Calculated properties

Au1 Rh1 Zn6 in Fmmm, 197Au Mössbauer spectroscopy by r2SCAN meta-GGA => quadrupole splitting ΔE_Q of Au -2.13 mm/s, principal component of the electric field gradient at the gold site -19.6 ×10²¹ V/m², Au-site field-gradient asymmetry parameter 0.37
Ba2 S6 Ta1 Zr1 in P21/c by r2SCAN + spin-orbit coupling (remark: The undoped crystal's own electrons and holes change the coefficient by 10 μV/K or more up to 10²¹ per cm³ at 300 K, up to 10²¹ at 600 K and up to 10²¹ at 900 K, and the second set's often at heavier doping and lower temperature too. Those values, of which some even have their sign reversed, hang on the overlap, and on giving electrons and holes the same relaxation time. r2SCAN can close a real gap. HSE06 gives these bands no gap) => thermopower of the undoped material at 300 K assuming DOS-proportional scattering -3 μV K⁻¹, thermopower of the undoped material at 600 K assuming DOS-proportional scattering -6 μV K⁻¹, thermopower of the undoped material at 900 K assuming DOS-proportional scattering -9 μV K⁻¹
Ag3 Au1 La4 in Pmm2, 197Au Mössbauer spectroscopy by r2SCAN meta-GGA => quadrupole splitting ΔE_Q of Au 1.92 mm/s, principal component of the electric field gradient at the gold site 18.1 ×10²¹ V/m², Au-site field-gradient asymmetry parameter 0.10
Bi6TeO12 in R-3 by r2SCAN meta-GGA => polaron-renormalised hole mass 4.5 m0
BaPdAs2 in Cmcm by r2SCAN + spin-orbit coupling (remark: The undoped crystal's own electrons and holes change the coefficient by 10 μV/K or more up to 10²¹ per cm³ at 300 K, up to 10²¹ at 600 K and up to 10²¹ at 900 K, and the second set's often at heavier doping and lower temperature too. Those values, of which some even have their sign reversed, hang on the overlap, and on giving electrons and holes the same relaxation time. r2SCAN can close a real gap) => thermopower of the undoped material at 300 K assuming DOS-proportional scattering -7 μV K⁻¹
Au1 B1 S2 in C2/c by r2SCAN+rVV10 => principal component of the electric field gradient at the gold site -43.7 ×10²¹ V/m², Au-site field-gradient asymmetry parameter 0.07, magnitude of the Au quadrupole coupling constant 578 MHz, highest Au NQR frequency 289 MHz, principal component of the electric field gradient at the boron site 0.198 ×10²¹ V/m², B-site field-gradient asymmetry parameter 0.50
ScTi5Co6 in Immm by r2SCAN + spin-orbit coupling => magnetic anisotropy energy density 0.0059 MJ/m³, magnetocrystalline anisotropy (MCA) 0.0010 meV per magnetic atom, magnetic anisotropy field H_K 0.045 T, hardness parameter κ 0.26, theoretical (BH)_max 10 kJ/m³
Ir1 Mo1 P1 in Pnma, 193Ir Mössbauer spectroscopy by r2SCAN meta-GGA => quadrupole splitting ΔE_Q of Ir 1.23 mm/s, principal component of the electric field gradient at the iridium site 7.40 ×10²¹ V/m², Ir-site field-gradient asymmetry parameter 0.70